Simulation summary

- Mo(110), with half a layer of O in threefold hollows (2×1), surface Mo atom (bonded to O and 10 Mo, and to F of the adsorbate; 1.1 Å below the adsorbate-free surface's top heavy atom; one of 4 alike) beside reacted F2 (split into 2 × F (on Mo)), coverage 0.89 per nm²: r²SCAN on r²SCAN+rVV10 geometries (remark: other products may be lower) Bader charge on Mo in the ground state 0.53 e, net Bader charge of the core-ionized molybdenum atom, core-hole charge included 0.09 e, range of initial-state Mo 3d5/2 core-level shifts among like atoms (max − min) 0.13 eV
- (101) face of alpha-cristobalite SiO2 carrying 4.9 hydroxyls per square nanometre as single silanols, Mo atom (in Cl2MoO; bonded to O and 2 Cl, and to 2 O of the surface) of the adsorbed product of the step O-MoOCl3* + H → O-MoOCl2* + HCl (earlier: MoOCl4 binds at O-H and loses Cl as HCl), coverage 0.61 per nm²: r²SCAN on r²SCAN+rVV10 geometries (remark: the product may have lower forms) Bader charge on Mo in the ground state 2.31 e, net Bader charge of the core-ionized molybdenum atom, core-hole charge included 2.10 e, ground-state spin moment on the molybdenum atom 0.83 Bohr magnetons, m_spin at the Mo site (core hole present) 0.69 Bohr magnetons, extra electrons in the adsorbate's Bader volumes with the core hole relative to the ground state (overestimate of charge transfer) 0.37
- ruthenium aluminide (Pm-3m), molybdenum on an aluminum site at an antiphase domain boundary lying on (110), with a shift of 1/2[1-11], after sliding sideways from the ideal structure: r2SCAN Bader charge on Mo at the site closest to the fault plane 0.69 e, d_min(Mo–X) at the site nearest the fault plane, X = any neighboring atom 2.541 angstrom, Mo nearest-neighbour distance far from the fault plane 2.592 angstrom, relaxation volume at a bulk-like site far from the fault plane 3.2 Å3
- Mo dissolved interstitially in amorphous silicon nitride SiN:H with 20% H, charge +3, mean over cells' lowest sites: r2SCAN (remark: the glass is a bond-switching model; the guest binds to a flaw of the glass in some cells) Bader effective charge of Mo, positive for electron loss 1.64 e, total spin magnetic moment 3 Bohr magnetons
- clean (001) face of HfO2 in the monoclinic phase, Mo atom (in ClMoO2; bonded to 2 O and Cl, and to 2 O of the surface) of reacted MoO2Cl2 (split into ClMoO2 (on Hf and O) and Cl (on Hf)), coverage 0.95 per nm²: r²SCAN on r²SCAN+rVV10 geometries (remark: the surface is metastable, as it has a lower form; other products may be lower) Bader charge on Mo in the ground state 2.71 e
- one Mo atom on free-standing pristine monolayer 1T-PtS2, where it lands: r²SCAN+rVV10 Bader effective charge of Mo, positive for electron loss 1.07 e, Hirshfeld spin moment of Mo 0.91 Bohr magnetons, total spin magnetic moment 2 Bohr magnetons, shortest Mo-S distance 2.25 angstrom, shortest Mo-Pt distance 2.83 angstrom
- Mo/1T-PtSe2 monolayer with one upper-face Se monovacancy (one Mo atom, no substrate), where it lands from above: r²SCAN+rVV10 Bader effective charge of Mo, positive for electron loss 1.03 e, Hirshfeld spin moment of Mo 2.01 Bohr magnetons, total spin magnetic moment 2 Bohr magnetons, shortest Mo-Pt distance 2.48 angstrom
- clean Ge(100)-p(2×2) surface with asymmetric dimers, Mo atom (in C5MoO5; bonded to 5 C, and to 2 Ge of the surface) of reacted Mo(CO)6 (split into C5MoO5 (on Ge) and CO (on Ge)), coverage 0.78 per nm²: r²SCAN on r²SCAN+rVV10 geometries (remark: other products may be lower) Bader charge on Mo in the ground state 1.26 e, net Bader charge of the core-ionized molybdenum atom, core-hole charge included 0.91 e, extra electrons in the adsorbate's Bader volumes with the core hole relative to the ground state (overestimate of charge transfer) 0.52